Computed values

Formula & Space group & Case & Functional & Remark & Result \\
\hline
wurtzite zinc oxide & P6_3mc & Rh substituting for Zn (Rh_Zn), defect conc. 1E20/cm³, zero charge, 3 unpaired e⁻ & r2SCAN + T-matrix and Boltzmann transport & this method missed its lab check; leaves out scattering by the defect's spin or reorientation; the longest shear waves are probably too slow & mode-averaged phonon-defect scattering rate at 0.5 THz with only the interatomic force constants (IFCs) perturbed 0.053 ns⁻¹; mode-averaged phonon-defect scattering rate at 1 THz with only the interatomic force constants (IFCs) perturbed 0.74 ns⁻¹ \\
wurtzite aluminum nitride & - & Ce substituting for Al (Ce_Al), 1 × 10²⁰ cm⁻³ neutral defects, each with 1 unpaired spin & HSE06 (partly with r2SCAN force constants) + T-matrix and Boltzmann transport & the same calculation in r2SCAN missed its lab check; leaves out scattering by the defect's spin or reorientation & mode-averaged phonon-defect scattering rate at 2 THz with only the interatomic force constants (IFCs) perturbed 1.6 ns⁻¹; mode-averaged phonon-defect scattering rate at 3 THz with only the interatomic force constants (IFCs) perturbed 11 ns⁻¹; mode-averaged phonon-defect scattering rate at 4 THz with only the interatomic force constants (IFCs) perturbed 74 ns⁻¹; mode-averaged phonon-defect scattering rate at 6 THz with only the interatomic force constants (IFCs) perturbed 200 ns⁻¹; mode-averaged phonon-defect scattering rate at 8 THz with only the interatomic force constants (IFCs) perturbed 110 ns⁻¹; mode-averaged phonon-defect scattering rate at 12 THz with only the interatomic force constants (IFCs) perturbed 43 ns⁻¹ \\
zinc-blende ZnTe & - & Sn substituting for Zn (Sn_Zn), q = 0, Sn displaced into an interstitial–vacancy-like geometry, n_def = 1 × 10²⁰ cm⁻³ & PBEsol (partly with r2SCAN force constants) + T-matrix and Boltzmann transport & the same calculation in r2SCAN missed its lab check & mode-averaged phonon-defect scattering rate at 0.5 THz with only the interatomic force constants (IFCs) perturbed 0.41 ns⁻¹; mode-averaged phonon-defect scattering rate at 1 THz with only the interatomic force constants (IFCs) perturbed 20 ns⁻¹; mode-averaged phonon-defect scattering rate at 1.5 THz with only the interatomic force constants (IFCs) perturbed 72 ns⁻¹; mode-averaged phonon-defect scattering rate at 2 THz with only the interatomic force constants (IFCs) perturbed 78 ns⁻¹ \\
indium gallium zinc oxide & R3m & Sb substituting for Zn (Sb_Zn), ordered host, 1×10²⁰ defects per cm³ in charge state +3, excluding free-carrier scattering & PBEsol (partly with r2SCAN force constants) + T-matrix and Boltzmann transport & the same calculation in r2SCAN missed its lab check on dopants that give free carriers; the defect's scattering is probably a little low; the real, disordered material conducts heat much less well & mode-averaged phonon-defect scattering rate at 0.5 THz with only the interatomic force constants (IFCs) perturbed 0.047 ns⁻¹; mode-averaged phonon-defect scattering rate at 1 THz with only the interatomic force constants (IFCs) perturbed 1.0 ns⁻¹ \\
rutile tin dioxide & - & interstitial Cu atom (Cu_i), charge state +2, 1 unpaired electron, free-carrier scattering neglected, defect concentration 1 × 10²⁰ cm⁻³ & r2SCAN + T-matrix and Boltzmann transport & this method missed its lab check on dopants that give free carriers; the defect's scattering is probably a little low; leaves out scattering by the defect's spin or reorientation & mode-averaged phonon-defect scattering rate at 1.5 THz with only the interatomic force constants (IFCs) perturbed 3.5 ns⁻¹; mode-averaged phonon-defect scattering rate at 2 THz with only the interatomic force constants (IFCs) perturbed 14 ns⁻¹; mode-averaged phonon-defect scattering rate at 3 THz with only the interatomic force constants (IFCs) perturbed 88 ns⁻¹; mode-averaged phonon-defect scattering rate at 4 THz with only the interatomic force constants (IFCs) perturbed 75 ns⁻¹; mode-averaged phonon-defect scattering rate at 6 THz with only the interatomic force constants (IFCs) perturbed 110 ns⁻¹; mode-averaged phonon-defect scattering rate at 8 THz with only the interatomic force constants (IFCs) perturbed 120 ns⁻¹ \\
β-silicon nitride & - & interstitial Zn atom (Zn_i), N_defect = 1E+20 cm-3, zero defect charge & r2SCAN + T-matrix and Boltzmann transport & this method missed its lab check; this method makes the pure crystal's conductivity far too high; rough, as an atom is too loosely held to be harmonic & mode-averaged phonon-defect scattering rate at 2 THz with only the interatomic force constants (IFCs) perturbed 0.73 ns⁻¹; mode-averaged phonon-defect scattering rate at 3 THz with only the interatomic force constants (IFCs) perturbed 17 ns⁻¹; mode-averaged phonon-defect scattering rate at 4 THz with only the interatomic force constants (IFCs) perturbed 12 ns⁻¹; mode-averaged phonon-defect scattering rate at 6 THz with only the interatomic force constants (IFCs) perturbed 62 ns⁻¹; mode-averaged phonon-defect scattering rate at 8 THz with only the interatomic force constants (IFCs) perturbed 83 ns⁻¹; mode-averaged phonon-defect scattering rate at 12 THz with only the interatomic force constants (IFCs) perturbed 140 ns⁻¹ \\